Simulation summary

When rhombohedral ordered Sn0.5Ge0.2Si0.3 (R3m) (+3% uniaxial strain along [0001], other dimensions held) is calculated with PBE, the average nearest-neighbor distance ⟨d_NN⟩ is 2.587 Å, the shortest Sn–neighbor distance in the first coordination shell is 2.657 Å and the maximum distance from Sn to its first-shell neighbors is 2.946 Å.
We ran GFN1-xTB (tight binding) on W4SSe7 (P3m1) (+1.6% biaxial strain in the (0001) plane) and found that its cell volume per atom is 19 Å3/atom.